First-principles data

r²SCAN+rVV10 run on non-crystalline SnO2-Ga2O3-ZnO (19 mol% Ga2O3 and 6 mol% ZnO, balance SnO2) (remark: a learned potential made the glass) finished: density = 6.27 g/cm³
r²SCAN+rVV10 run on non-crystalline Ge0.3333Se0.6667 (remark: a learned potential made the glass) finished: density = 4.14 g/cm³
r2SCAN meta-GGA run on amorphous Fe69Co16Sc15 (remark: a learned potential made the glass) finished: density = 6.795 g/cm³, mean coordination = 12.53, mean bond length = 2.662 Å, formation energy = 0.034 eV/atom
a learned potential run on non-crystalline Al0.5Si0.5OxNy (N/(N+O) = 0.27) finished: density = 2.767 g/cm³, number density = 82.451 atoms/nm³, mean coordination of the cations = 4.146
r²SCAN+rVV10 run on non-crystalline Ge35Te65 (remark: a learned potential made the glass) finished: density = 5.443 g/cm³, Young's modulus = 24.405 GPa, mean coordination = 2.737, mean bond length = 2.684 Å, formation energy = 0.056 eV/atom
r²SCAN+rVV10 run on amorphous Hf55Sr45 oxide (remark: a learned potential made the glass) finished: density = 7.065 g/cm³, Young's modulus = 92.360 GPa, mean coordination of the cations = 6.204, mean bond length = 2.312 Å, formation energy = -3.552 eV/atom
r²SCAN+rVV10 run on amorphous B39Al34Si27 oxide (remark: a learned potential made the glass) finished: density = 2.241 g/cm³, Young's modulus = 59.437 GPa, mean coordination of the cations = 3.674, mean bond length = 1.598 Å, formation energy = -2.837 eV/atom
a learned potential run on non-crystalline Si0.72Ta0.28OxNy (N/(N+O) = 0.08) finished: density = 3.639 g/cm³, number density = 64.748 atoms/nm³, mean coordination of the cations = 4.294